Computed values

Compound & Symmetry & System & experimental value & Functional & Remark & Result \\
\hline
BeTe & F-43m & - & - & GGA-PBEsol & - & volume per atom 22.1 Å^3/atom \\
Bi2SrV & I4/mmm, tetragonal & ε_biax = -1.5% in the (001) plane, all other strains zero & - & GGA-PBEsol & - & magnetization M 0.70 μB/atom \\
Se4TaV & Cmmm, orthorhombic & +0.75% [001] uniaxial strain & - & CHGNet 0.3.0 (machine-learned potential) & - & E(ε) − E(0) 0.114 meV per atom; stress along the uniaxial loading direction (positive for tension) 0.152 GPa \\
zinc-blende ZnS & F-43m, cubic & - & - & MACE-MPA-0+D3(BJ) (machine-learned potential) & - & energy difference ΔE with respect to the P3m1 phase -1.48 meV per atom \\
Al2LaS6Y & R32, rhombohedral & (0001) biaxial strain, ε = +2.4% & - & CHGNet 0.3.0 (machine-learned potential) & - & volume per atom 20.6 Å^3/atom \\
α-tungsten trioxide & P4/nmm, tetragonal & (001) biaxial strain, ε = -1% & - & SevenNet-0 (machine-learned potential) & - & lowest optical-branch frequency at the BZ center (negative for an imaginary mode) -92.80 cm-1 \\
ScAgTe2 & R3m & - & - & GGA-PBEsol & - & density 6.055 g/cc; mean distance to the closest neighbouring atom 2.754 Å; unit-cell edge length a 4.206 Å; unit-cell parameter c 21.92 Å; mean first-shell distance at the Te site 2.859 Å \\
cubic double perovskite AlO6SbSr2 & - & +2.25% [110] uniaxial strain & - & LAK & - & electron effective mass m* 0.32 m_e \\
GaAlN2 & P3m1 & - & - & GLLB-SC & - & electron effective mass m* 0.25 m_e \\
Ca2O6SnTi & I4/m, tetragonal & - & - & rigid-ion Morse (force field) & without LO-TO splitting & highest optical phonon frequency at Γ 889 cm-1 \\
MoTi & Cmmm, orthorhombic & sheared by +3.6% between the [100] and [010] axes & - & AM05 & without LO-TO splitting & highest optical phonon frequency at Γ 241 cm-1 \\
AlGaInLuO6 & Cm, monoclinic & +2.4% [010] uniaxial strain, lateral dimensions fixed & - & GGA-PBEsol & - & electron effective mass m* 0.27 m_e \\
C3Sn5 & Cm, monoclinic & - & - & r²SCAN & - & volume per atom 20.4 Å^3/atom \\
Ag2AuIrLu4 & R-3m, rhombohedral & - & - & vdW-DF-cx & - & ΔEf -0.65 eV per atom \\
Al3Ga2InP6 & P31m, trigonal & - & - & GGA-PBE & - & lowest optical-branch frequency at the BZ center (negative for an imaginary mode) 96.62 cm-1 \\
TiV4Si3 & I4/mcm & +3% biaxial strain in the (001) plane & - & r²SCAN & doubtful: the average over energy may be far from the value at the Fermi level itself, and can even change the other way & average DOS within approximately ±0.4 eV of the Fermi level 0.739 states/eV per atom \\
AgAu7 & Fm-3m, cubic & - & - & PET-OMat-S (machine-learned potential) & - & ΔEf -0.03 eV per atom \\
TaSn2S3Se3 & P3m1 & at 1.5 GPa & - & PBE+D3(BJ) & - & computed energy gap 0.00 eV \\
CdCs2O3Zn & Pc, monoclinic & - & - & HSE06@PBE & - & computed minimum direct band gap 2.603 eV \\
BCEu3Pd7 & P6_3/mmc, hexagonal & - & - & PBE+U & - & magnetization M 1.77 μB/atom \\
C3HfTa2 & P-3m1, trigonal & -1.5% [1-100] uniaxial strain, lateral dimensions fixed & - & GGA-PBEsol & - & mean distance to the closest neighbouring atom 2.215 Å; d_min(Hf–first shell) 2.258 Å; first-shell Hf bond distance (max.) 2.275 Å \\
ordered Ge0.5Si0.5O2 & C222_1, orthorhombic & - & - & GGA-PBEsol & - & computed energy gap 4.20 eV \\
rhombohedral lanthanum aluminate & - & (11-20) biaxial strain, ε = +1% & unstrained LaAlO3 (perovskite, R-3c): band gap = 5.6 eV & HSE06@PBE & - & computed energy gap 5.34 eV \\
LaMg2 & P63/mmc & - & - & GGA-PBEsol & - & average DOS within approximately ±0.4 eV of the Fermi level 1.099 states/eV per atom \\